Simulation summary

Formula, Space group, System, Theory, Remark, Result
Fe6Co, -, "(11-20) film, about 10 Å thick ({321} on the underlying cubic axes), with Al for the outermost Fe", DFT-r2SCAN, -, magnetization M 2.13 μB/atom
triclinic copper tungstate, -, "(100) surface, 13.9 Å thick layer", DFT-r2SCAN, not the ground state, maximum atom-resolved spin moment 0.694 μB
Co1 Cu2 Ni3, "Pmn2₁, no. 31", "(100) surface, 7.4 Å thick layer", DFT-PBEsol, -, magnetization M 0.57 μB/atom
Al1 Si1 Ta4, "I422, no. 97", "(100) surface, 9.3 Å thick layer", DFT-r2SCAN, -, average nearest-neighbor distance ⟨dNN⟩ 2.588 Å; extent of the slab's atomic coordinates along the surface normal 7.413 Å; minimum interatomic distance 2.534 Å
S8 Si3 Zr1, "P3̄m1, no. 164", -, DFT (LDA), -, VRH shear modulus G 27.54 GPa; modulus of elasticity (Hill average) 68.96 GPa; elastic tensor component C11 161.9 GPa; elastic tensor component C12 54.33 GPa; elastic tensor component C13 15.25 GPa; elastic tensor component C33 38.14 GPa
Ir2Pd2Co3NiSi4, Fmm2, -, r²SCAN+rVV10, -, density of states within about 0.4 eV of the Fermi energy 0.825 states/eV per atom; ΔE_mix vs. P4mm IrPdNi₂Si₂ and P4mm IrPdCo₂Si₂ 17.04 meV/atom
WCr3Al2C2, P3m1, "(11-20) surface, 4.3 Å film", DFT-PBEsol, -, theoretical bandgap energy 0.00 eV
Au2Cu13, P-1, -, DFT-PBEsol, without LO-TO splitting, ω_max(Γ) 237 cm-1
Ti3Te4, -, "(110) film, about 7 Å thick, with S for the outermost Te", DFT-PBEsol, -, theoretical bandgap energy 0.00 eV
Cu4 Pd5 W1, "P4/mmm, no. 123", -, DFT-r2SCAN, -, length of lattice vector a 2.802 Å; lattice parameter c 17.32 Å
Hf6 N7 Ti1, "R3̄m, no. 166", "Se substituting for N (site 1 of 4), 4.76% Se doping", SOGGA11, -, density of states within about 0.4 eV of the Fermi energy 0.338 states/eV per atom
Ge7 N16 Si5, "P1, no. 1", "neutral N monovacancy (site 14 of 16), 28-atom simulation cell", DFT-r2SCAN, -, average outward relaxation of the first-neighbor shell around the defect -0.078 Å; largest displacement of a host atom 0.263 Å
Zr4CuAu3AlGa3, R3m, -, r²SCAN+SOC, -, theoretical bandgap energy 0.16 eV
O5 P1 Rh1, "C2/c, no. 15", "neutral Rh monovacancy, 28-atom simulation cell", DFT-HSE06, -, density of states within about 0.4 eV of the Fermi energy 0.029 states/eV per atom; spin polarisation near the Fermi level -97.61 %; total spin magnetic moment of the cell 3 μB; maximum atom-resolved spin moment 1.070 μB
Na2 Nb1 O4 Tl1, "I4̄2m, no. 121", "neutral O monovacancy, 32-atom simulation cell", DFT-HSE06, -, theoretical HOMO-LUMO energy gap ΔEHL 2.163 eV
Ti5Ta3C4, Cm, "N substituting for C (next to 2 Ta and 4 Ti), 1 in 8", r²SCAN+SOC, doubtful: it includes the strain energy of another functional's geometry, substitution energy -1.46 eV
Ag2 S1 Te1, "P1, no. 1", "Zn substituting for Ag (site 3 of 4), 1 out of 16", SG4, -, theoretical HOMO-LUMO energy gap ΔEHL 0.000 eV
Co2 Ge2 Sc1 Zn1, "P3̄m1, no. 164", "Ga substituting for Zn, 1 out of 6", DFT (LDA), doubtful: it includes the strain energy of another functional's geometry, substitution energy -0.01 eV
Ga1 Ir2 La1 Ti1, "I4̄m2, no. 119", "(100) surface, 8.1 Å thick layer", DFT-r2SCAN, -, workfunction 3.60 eV
Ba2SrO3, Immm, -, DFT-PBEsol, -, K0 81 GPa
Br6 Ca1 Th1, "Pmma, no. 51", "ultrathin sheet, 1L nanosheet", HSEsol+SOC, doubtful: a label or description may not fit the structure that was computed, theoretical bandgap energy 3.13 eV
Al1 Ni1 Rh1 Y2, "Imm2, no. 44", "(100) surface, 8.2 Å thick layer", mBEEF, doubtful: it includes the strain energy of another functional's geometry, surface energy γ 1.41 J m⁻²
Au1 Nb8, "I4/mmm, no. 139", "(100) surface, 9.7 Å thick layer", r²SCAN+SOC, -, workfunction 3.79 eV
Ir1 O4 Ru1, "I4₁md, no. 109", "(110) surface, 11.2 Å thick layer", DFT-PBEsol, -, surface energy γ 2.03 J m⁻²